We ran HSE on Ga2Al2N3P (R3m) (remark: doubtful: it includes the strain energy of another functional's geometry) and found that its enthalpy of formation is -0.7 eV per atom.
When Mn2CrCo6Ge3 (C2/m) is calculated with PET-OMat-S (machine-learned potential), the enthalpy of formation is -0.2 eV per atom.
When Co8LiZn3Ge4 (I4/mmm) is calculated with BEEF-vdW (remark: doubtful: it includes the strain energy of another functional's geometry), the enthalpy of formation is -0.1 eV per atom.
When VTa2Si2 (P4/mbm) is calculated with MACE-MPA-0 (machine-learned potential), the enthalpy of formation is -0.5 eV per atom.
We ran r²SCAN on TiPd2Sn (I4/mmm) and found that its enthalpy of formation is -0.6 eV per atom.
We ran r²SCAN on Sc3CoAg2 (Cmmm) and found that its enthalpy of formation is -0.2 eV per atom.
We ran HSE on Au3AgSn3 (R-3) (remark: doubtful: it includes the strain energy of another functional's geometry) and found that its enthalpy of formation is 0.0 eV per atom.
We ran r²SCAN+D3(BJ) on MgHgZn4Te6 (Cm) and found that its enthalpy of formation is -0.5 eV per atom.
When La6SbAs5 (C2/m) is calculated with PET-OMAD-S (machine-learned potential), the enthalpy of formation is -1.3 eV per atom.
We ran GGA-PBEsol on Sn2SiSe3S (Cm) and found that its enthalpy of formation is -0.4 eV per atom.
We ran HSE on Sc4RhCu2Ga (R-3m) (remark: doubtful: it includes the strain energy of another functional's geometry) and found that its enthalpy of formation is -0.6 eV per atom.
When YF3 (P-3c1) is calculated with HSE, the enthalpy of formation is -4.3 eV per atom. In the lab, YF3 (Pnma) shows a formation enthalpy of -1718.8 kJ/mol (298 K).
When Y4AlZn5 (Amm2) is calculated with GGA-PBEsol, the enthalpy of formation is -0.4 eV per atom.
When Ru3WNi2Cu2Al8 (Fmmm) is calculated with PET-OMat-S (machine-learned potential), the enthalpy of formation is -0.4 eV per atom.
We ran GGA-PBEsol on MoGeO4 (I41md) and found that its enthalpy of formation is -1.8 eV per atom.
When Mn4Co8PbSb3 (Pm-3m) is calculated with SevenNet-0 (machine-learned potential), the enthalpy of formation is 0.0 eV per atom.